Ni₂Ti (space group No. 63) / DFT (LDA) (remark: doubtful: it includes the strain energy of another functional's geometry) / formation energy: -0.44 eV/atom
Zn₂Ga₂Mg (space group No. 139) / DFT-r2SCAN / formation energy: -0.05 eV/atom
SnBi₂Te (space group No. 122) / DFT-r2SCAN / formation energy: 0.24 eV/atom
NbHf₃CN₃ (space group No. 156) / DFT-HSE06 (remark: doubtful: it includes the strain energy of another functional's geometry) / formation energy: -1.38 eV/atom
ordered In₀.₂₅Ga₀.₇₅Sb₀.₅As₀.₅ (space group No. 160) / r2SCAN+SOC / formation energy: -0.31 eV/atom
Ga2Al3As5 (space group Cm) / vdW-DF3-opt1 / formation energy: -0.42 eV/atom
Al₃Ti₃Si₂C₄ (space group No. 164) / DFT (LDA) (remark: doubtful: it includes the strain energy of another functional's geometry) / formation energy: -0.36 eV/atom
AuS₂Br (space group No. 20) / BEEF-vdW / formation energy: -0.17 eV/atom